Simulation summary

With PBEsol (partly with r2SCAN force constants) + T-matrix and Boltzmann transport, we obtain for a substitutional In atom in c-elemental silicon (-1 charge state, 1 × 10²⁰ defects per cm³, excluding phonon scattering by free carriers) (remark: the same calculation in r2SCAN missed its lab check on dopants that give free carriers) a lattice thermal conductivity at 200 K of 87.0 W/(m K), a lattice thermal conductivity at 400 K of 48.5 W/(m K) and a lattice thermal conductivity at 600 K of 34.2 W/(m K).
With PBEsol (partly with r2SCAN force constants) + T-matrix and Boltzmann transport, we obtain for Ag on Mg's site in MgO in Fm-3m (charge -1, no free-carrier scattering, 1e20 defects/cm³) (remark: the same calculation in r2SCAN missed its lab check on dopants that give free carriers; the defect's scattering is probably a little low) a lattice thermal conductivity at 200 K of 55.9 W/(m K), a lattice thermal conductivity at 400 K of 30.8 W/(m K) and a lattice thermal conductivity at 600 K of 20.5 W/(m K).
Calculations on Al on Si's site in zinc-blende GeSi in F-43m (ordered model, charge -1, no free-carrier scattering, 1e20 defects/cm³) with PBEsol (partly with r2SCAN force constants) + T-matrix and Boltzmann transport (remark: the same calculation in r2SCAN missed its lab check on dopants that give free carriers; the change in the bonds probably reaches beyond the atoms calculated; the real, disordered material conducts heat much less well) yield a lattice thermal conductivity at 200 K of 121 W/(m K), a lattice thermal conductivity at 400 K of 61.7 W/(m K) and a lattice thermal conductivity at 600 K of 41.1 W/(m K).
With HSE06 (partly with r2SCAN force constants) + T-matrix and Boltzmann transport, we obtain for In on Be's site in wurtzite BeO in P63mc (charge -1, no free-carrier scattering, 1e20 defects/cm³, averaged over directions) (remark: the same calculation in r2SCAN missed its lab check on dopants that give free carriers; the defect's scattering is probably a little low; from a small supercell, whose images affect the defect strongly) a lattice thermal conductivity at 200 K of 122 W/(m K), a lattice thermal conductivity at 400 K of 96.1 W/(m K) and a lattice thermal conductivity at 600 K of 76.9 W/(m K).
Calculations on a C substitutional on N in wurtzite aluminium nitride in P6$_{3}$mc (defect charge -1, conc. 1E20 cm-3, w/o free-carrier scattering, directional avg.) with r2SCAN + T-matrix and Boltzmann transport (remark: this method missed its lab check on dopants that give free carriers; the defect's scattering is probably a little low; the change in the bonds probably reaches beyond the atoms calculated) yield a lattice thermal conductivity at 200 K of 582 W/(m K), a lattice thermal conductivity at 400 K of 203 W/(m K) and a lattice thermal conductivity at 600 K of 123 W/(m K).
With r2SCAN + T-matrix and Boltzmann transport, we obtain for an In substitutional on Si in β-trisilicon tetranitride (charge state -3, off-site In (interstitial–vacancy-like), free-carrier scattering neglected, defect concentration 1×10²⁰ cm⁻³, directionally averaged) (remark: this method missed its lab check on dopants that give free carriers; the defect's scattering is probably a little low; this method makes the pure crystal's conductivity far too high) a lattice thermal conductivity at 200 K of 78.5 W/(m K), a lattice thermal conductivity at 400 K of 49.4 W/(m K) and a lattice thermal conductivity at 600 K of 38.0 W/(m K).
Calculations on a Ge substitutional on In in bixbyite diindium trioxide (1 × 10²⁰ cm⁻³ defects in the +1 charge state on S$_{6}$ indium sites, excluding phonon scattering by free carriers) with r2SCAN + T-matrix and Boltzmann transport (remark: this method missed its lab check on dopants that give free carriers; the defect's scattering is probably a little low) yield a lattice thermal conductivity at 200 K of 21.5 W/(m K), a lattice thermal conductivity at 400 K of 9.33 W/(m K) and a lattice thermal conductivity at 600 K of 6.21 W/(m K).
Calculations on a Ti substitutional on In in IGZO in R3m (modeled as ordered, 1 x 10^20 defects per cm^3 of charge +1, ignoring phonon scattering by free carriers, mean over all directions) with HSE06 (partly with r2SCAN force constants) + T-matrix and Boltzmann transport (remark: the same calculation in r2SCAN missed its lab check on dopants that give free carriers; the defect's scattering is probably a little low; the change in the bonds probably reaches beyond the atoms calculated; the real, disordered material conducts heat much less well) yield a lattice thermal conductivity at 200 K of 37.3 W/(m K), a lattice thermal conductivity at 400 K of 16.2 W/(m K) and a lattice thermal conductivity at 600 K of 10.4 W/(m K).
With PBEsol (partly with r2SCAN force constants) + T-matrix and Boltzmann transport, we obtain for a Ga substitutional on Al in B3 aluminum monophosphide (electrically neutral, 1x10^20 defects/cc) (remark: the same calculation in r2SCAN missed its lab check) a lattice thermal conductivity at 200 K of 79.1 W/(m K), a lattice thermal conductivity at 400 K of 39.9 W/(m K) and a lattice thermal conductivity at 600 K of 26.7 W/(m K).
With r2SCAN + T-matrix and Boltzmann transport, we obtain for a Sn substitutional on P in cubic gallium monophosphide (-1 charge state, 1 × 10²⁰ defects per cm³, excluding phonon scattering by free carriers) (remark: this method missed its lab check on dopants that give free carriers; the defect's scattering is probably a little low) a lattice thermal conductivity at 200 K of 56.4 W/(m K), a lattice thermal conductivity at 400 K of 30.4 W/(m K) and a lattice thermal conductivity at 600 K of 21.4 W/(m K).
Calculations on a substitutional Sc atom in cubic diamond (carbon) (-1 charge state, 1 × 10²⁰ defects per cm³, excluding phonon scattering by free carriers) with PBEsol (partly with r2SCAN force constants) + T-matrix and Boltzmann transport (remark: the same calculation in r2SCAN missed its lab check on dopants that give free carriers; may not be converged in the phonon mesh; from a small supercell, whose images affect the defect strongly) yield a lattice thermal conductivity at 200 K of 621 W/(m K), a lattice thermal conductivity at 400 K of 430 W/(m K) and a lattice thermal conductivity at 600 K of 384 W/(m K).
Calculations on a Co substitutional on Ga in monoclinic gallium sesquioxide (Ga(oct) site, charge state 0, [defect] = 1 × 10²⁰ cm⁻³, directional average) with HSE06 (partly with r2SCAN force constants) + T-matrix and Boltzmann transport (remark: the same calculation in r2SCAN missed its lab check) yield a lattice thermal conductivity at 200 K of 25.9 W/(m K), a lattice thermal conductivity at 400 K of 11.4 W/(m K) and a lattice thermal conductivity at 600 K of 7.41 W/(m K).
With r2SCAN + T-matrix and Boltzmann transport, we obtain for a B substitutional on Sb in gallium(III) antimonide-I (-2 charge state, 1 × 10²⁰ defects per cm³, excluding phonon scattering by free carriers) (remark: this method missed its lab check on dopants that give free carriers; the defect's scattering is probably a little low) a lattice thermal conductivity at 200 K of 30.9 W/(m K), a lattice thermal conductivity at 400 K of 17.5 W/(m K) and a lattice thermal conductivity at 600 K of 11.9 W/(m K).
With r2SCAN + T-matrix and Boltzmann transport, we obtain for an O substitutional on P in zincblende boron monophosphide (1×10²⁰ cm⁻³ defects in the -1 charge state, O displaced from the lattice site on relaxation, without phonon–carrier scattering) (remark: this method missed its lab check on dopants that give free carriers) a lattice thermal conductivity at 200 K of 250 W/(m K), a lattice thermal conductivity at 400 K of 121 W/(m K) and a lattice thermal conductivity at 600 K of 87.9 W/(m K).
With r2SCAN + T-matrix and Boltzmann transport, we obtain for a Ti substitutional on Si in 3C-carborundum in F-43m (electrically neutral, 1x10^20 defects/cc) (remark: this method missed its lab check; may not be converged in the phonon mesh) a lattice thermal conductivity at 200 K of 435 W/(m K), a lattice thermal conductivity at 400 K of 213 W/(m K) and a lattice thermal conductivity at 600 K of 145 W/(m K).
Calculations on interstitial P in alpha-Al2O3 in R-3c (charge +3, no free-carrier scattering, 1e20 defects/cm³, averaged over directions) with HSE06 (partly with r2SCAN force constants) + T-matrix and Boltzmann transport (remark: the same calculation in r2SCAN missed its lab check on dopants that give free carriers; the defect's scattering is probably a little low) yield a lattice thermal conductivity at 200 K of 42.6 W/(m K), a lattice thermal conductivity at 400 K of 19.7 W/(m K) and a lattice thermal conductivity at 600 K of 13.7 W/(m K).
With HSE06 (partly with r2SCAN force constants) + T-matrix and Boltzmann transport, we obtain for a Zr substitutional on Ga in wurtzite gallium mononitride in P6$_{3}$mc (defect charge +1, conc. 1E20 cm-3, w/o free-carrier scattering, directional avg.) (remark: the same calculation in r2SCAN missed its lab check on dopants that give free carriers; the defect's scattering is probably a little low; from a small supercell, whose images affect the defect strongly) a lattice thermal conductivity at 200 K of 225 W/(m K), a lattice thermal conductivity at 400 K of 118 W/(m K) and a lattice thermal conductivity at 600 K of 81.5 W/(m K).
Calculations on interstitial Fe in cubic BAs in F-43m (neutral, 2 unpaired electrons, 1e20 defects/cm³) with HSE06 (partly with r2SCAN force constants) + T-matrix and Boltzmann transport (remark: the same calculation in r2SCAN missed its lab check; leaves out scattering by the defect's spin or reorientation; from a small supercell, whose images affect the defect strongly) yield a lattice thermal conductivity at 200 K of 219 W/(m K), a lattice thermal conductivity at 400 K of 123 W/(m K) and a lattice thermal conductivity at 600 K of 95.9 W/(m K).
With r2SCAN + T-matrix and Boltzmann transport, we obtain for a Cd substitutional on Zn in wurtzite zinc monoxide (isotropic average, with 1e20 neutral defects per cm³) (remark: this method missed its lab check) a lattice thermal conductivity at 200 K of 50.7 W/(m K), a lattice thermal conductivity at 400 K of 25.2 W/(m K) and a lattice thermal conductivity at 600 K of 16.3 W/(m K).
Calculations on a P substitutional on In in wurtzite indium mononitride (defect charge +2, conc. 1E20 cm-3, w/o free-carrier scattering, directional avg.) with PBEsol (partly with r2SCAN force constants) + T-matrix and Boltzmann transport (remark: the same calculation in r2SCAN missed its lab check on dopants that give free carriers; the defect's scattering is probably a little low; the host's gap nearly or wholly closes in this functional) yield a lattice thermal conductivity at 200 K of 78.8 W/(m K), a lattice thermal conductivity at 400 K of 41.5 W/(m K) and a lattice thermal conductivity at 600 K of 28.9 W/(m K).
With r2SCAN + T-matrix and Boltzmann transport, we obtain for a substitutional Ti atom in alpha-germanium (electrically neutral, 1x10^20 defects/cc) (remark: this method missed its lab check) a lattice thermal conductivity at 200 K of 47.6 W/(m K), a lattice thermal conductivity at 400 K of 27.5 W/(m K) and a lattice thermal conductivity at 600 K of 19.5 W/(m K).
With HSE06 (partly with r2SCAN force constants) + T-matrix and Boltzmann transport, we obtain for a Ti substitutional on In in zincblende indium monoarsenide in F-43m (+1 charge state, 1 × 10²⁰ defects per cm³, excluding phonon scattering by free carriers) (remark: the same calculation in r2SCAN missed its lab check on dopants that give free carriers; the defect's scattering is probably a little low) a lattice thermal conductivity at 200 K of 24.3 W/(m K), a lattice thermal conductivity at 400 K of 13.5 W/(m K) and a lattice thermal conductivity at 600 K of 9.08 W/(m K).
With PBEsol (partly with r2SCAN force constants) + T-matrix and Boltzmann transport, we obtain for a Zr substitutional on B in cubic boron nitride (+1 charge state, 1 × 10²⁰ defects per cm³, excluding phonon scattering by free carriers) (remark: the same calculation in r2SCAN missed its lab check on dopants that give free carriers; the defect's scattering is probably a little low; from a small supercell, whose images affect the defect strongly) a lattice thermal conductivity at 200 K of 334 W/(m K), a lattice thermal conductivity at 400 K of 268 W/(m K) and a lattice thermal conductivity at 600 K of 239 W/(m K).
Calculations on a Ge substitutional on Sn in rutile tin(IV) oxide (isotropic average, with 1e20 neutral defects per cm³) with HSE06 (partly with r2SCAN force constants) + T-matrix and Boltzmann transport (remark: the same calculation in r2SCAN missed its lab check) yield a lattice thermal conductivity at 200 K of 70.2 W/(m K), a lattice thermal conductivity at 400 K of 31.3 W/(m K) and a lattice thermal conductivity at 600 K of 20.1 W/(m K).